{"compound": "ordered Ta3W0.5Mo0.5", "space_group": "Pmmm, #47", "method": "DFT (r2SCAN)", "density of states within about 0.4 eV of the Fermi energy [states/eV per atom]": 1.053, "ΔE vs. I4/mmm order [meV atom⁻¹]": -0.186}
{"compound": "Ti4GaC3", "space_group": "P63/mmc", "system": "-2% biaxial strain in the (0001) plane", "method": "DFT (r2SCAN)", "density of states within about 0.4 eV of the Fermi energy [states/eV per atom]": 0.254, "elastic strain energy [meV atom⁻¹]": 14.45, "mean in-plane stress σ_∥ (positive = tensile) [GPa]": -9.918}
{"compound": "Ni5Co2SiGe3", "space_group": "P3m1, #156", "system": "[1-100]–[11-20] shear strain: +3.6%", "method": "DFT-PBEsol", "density of states within about 0.4 eV of the Fermi energy [states/eV per atom]": 0.663, "elastic strain energy [meV atom⁻¹]": 2.951, "stress in shear [GPa]": 2.260}
{"compound": "Pu4YCo3", "space_group": "I4/mcm, #140", "method": "DFT (r2SCAN)", "remark": "doubtful", "density of states within about 0.4 eV of the Fermi energy [states/eV per atom]": 1.506, "spin polarization P close to the Fermi level [%]": 64.59, "polycrystalline shear modulus in the Voigt-Reuss-Hill approximation [GPa]": 15.86, "Young's modulus E in the Hill approximation [GPa]": 43.70, "C11 [GPa]": 95.73, "C12 [GPa]": 67.50}
{"compound": "AgCu2GaS4", "space_group": "Pmn2_1, #31", "system": "with the lattice vectors of AgCd2GaS4", "method": "DFT-PBEsol", "density of states within about 0.4 eV of the Fermi energy [states/eV per atom]": 0.838}
{"compound": "NiGe2", "space_group": "Cmce", "system": "+2.25% shear strain between [100] and [010]", "method": "DFT-PBEsol", "density of states within about 0.4 eV of the Fermi energy [states/eV per atom]": 0.369, "elastic strain energy [meV atom⁻¹]": 0.856, "stress in shear [GPa]": 0.845}
{"compound": "TiSn2Te6", "space_group": "R-3, #148", "system": "R3 site ordering, fraction of unlike pairs = 67%", "method": "r²SCAN+D3(BJ)", "density of states within about 0.4 eV of the Fermi energy [states/eV per atom]": 0.668, "configurational energy relative to the ordered R-3 structure containing 67% unlike pairs [meV atom⁻¹]": 4.234}
{"compound": "Mo2Pt2Se5Te3", "space_group": "P3m1, #156", "method": "hybrid DFT (HSE06)", "remark": "doubtful: the average over energy may be far from the value at the Fermi level itself, and can even change the other way", "density of states within about 0.4 eV of the Fermi energy [states/eV per atom]": 0.288}
{"compound": "PuB12", "space_group": "Fm-3m, #225", "system": "+2% uniaxial strain parallel to [001]", "method": "DFT (r2SCAN)", "density of states within about 0.4 eV of the Fermi energy [states/eV per atom]": 0.160, "spin polarization P close to the Fermi level [%]": 21.56, "largest on-site spin moment [Bohr magnetons]": 4.532, "elastic strain energy [meV atom⁻¹]": 4.040, "axial stress under uniaxial loading (tensile positive) [GPa]": 8.265}
{"compound": "Mn2Ga3", "space_group": "P-3m1", "system": "spins ferromagnetic", "method": "DFT (r2SCAN)", "density of states within about 0.4 eV of the Fermi energy [states/eV per atom]": 0.604, "spin polarization P close to the Fermi level [%]": -48.44, "largest on-site spin moment [Bohr magnetons]": 2.892}
{"compound": "Zr3Bi2Sb", "space_group": "Cmcm", "method": "hybrid DFT (HSE06)", "density of states within about 0.4 eV of the Fermi energy [states/eV per atom]": 0.467}
{"compound": "Ba3Nb2TiO9", "space_group": "P-3m1, #164", "system": "at 10 gigapascals", "method": "hybrid DFT (HSE06)", "density of states within about 0.4 eV of the Fermi energy [states/eV per atom]": 0.193}
{"compound": "Sr3Sc2O7", "space_group": "I4/mmm, #139", "method": "SOGGA", "density of states within about 0.4 eV of the Fermi energy [states/eV per atom]": 0.886}
{"compound": "Ta4MoSe10", "space_group": "R3m, #160", "method": "rev-vdW-DF2", "density of states within about 0.4 eV of the Fermi energy [states/eV per atom]": 0.537}
{"compound": "Y2Mo2O7", "space_group": "Fd-3m, #227", "system": "(001) biaxial strain, ε = +2%", "method": "DFT-PBEsol", "density of states within about 0.4 eV of the Fermi energy [states/eV per atom]": 0.309, "spin polarization P close to the Fermi level [%]": 83.37, "largest on-site spin moment [Bohr magnetons]": 1.690, "elastic strain energy [meV atom⁻¹]": 9.655, "mean in-plane stress σ_∥ (positive = tensile) [GPa]": 6.553}
{"compound": "Zr2Fe8SiGe3", "space_group": "Amm2", "system": "no spin", "method": "DFT (r2SCAN)", "density of states within about 0.4 eV of the Fermi energy [states/eV per atom]": 1.168, "E − E_FM (reference started ferromagnetic) [meV per Fe atom]": 498.1}
{"compound": "Hf2Zn3Si", "space_group": "Fmmm, #69", "method": "r²SCAN+SOC", "density of states within about 0.4 eV of the Fermi energy [states/eV per atom]": 0.297}
{"compound": "V7Pd9", "space_group": "I4/mmm, #139", "method": "DFT-PBEsol", "density of states within about 0.4 eV of the Fermi energy [states/eV per atom]": 1.045}
{"compound": "C12H12Cl4AuN2", "space_group": "P-1", "system": "at 1.5 GPa", "method": "rVV10", "density of states within about 0.4 eV of the Fermi energy [states/eV per atom]": 0.099}
{"compound": "Ni8Bi2P", "space_group": "Immm, #71", "method": "HISS", "density of states within about 0.4 eV of the Fermi energy [states/eV per atom]": 0.407}
{"compound": "Zn4SiGe3As8", "space_group": "C2, #5", "method": "mBEEF", "density of states within about 0.4 eV of the Fermi energy [states/eV per atom]": 0.077}
{"compound": "Sc6SiTe4S", "space_group": "C2/m, #12", "method": "OFR2", "density of states within about 0.4 eV of the Fermi energy [states/eV per atom]": 0.525}
{"compound": "Hf10PdPt", "space_group": "C2/m, #12", "system": "with the lattice vectors of Ti10PdPt", "method": "DFT-PBEsol", "density of states within about 0.4 eV of the Fermi energy [states/eV per atom]": 0.849}
{"compound": "SrLa2Pd9", "space_group": "R-3m, #166", "system": "at 12 gigapascals", "method": "DFT-PBEsol", "density of states within about 0.4 eV of the Fermi energy [states/eV per atom]": 0.552}